Simulation summary

Crystal	Case	Theory	Remark	Integrated s spin density within the atom's PAW sphere [electrons]	p component of the local spin magnetization in the PAW sphere [electrons]	d contribution to the atomic spin moment inside the PAW sphere [electrons]
amorphous InGaZnO4	Zn atom (neighbours O at 1.97, 2.06, 2.07, 2.15 and 2.30 Å; H at 2.00 Å; nearest metal Zn at 2.73 Å; 2.0 Å from the defect) at interstitial H (charge 0; as H on metal; nearest metals Zn at 1.7 Å, Zn at 2.0 Å, Ga at 2.7 Å, Zn at 2.9 Å and In at 3.2 Å)	DFT-r2SCAN	a learned potential made the glass; this form is never the stable one in HSE06	-0.004	0.002	0.025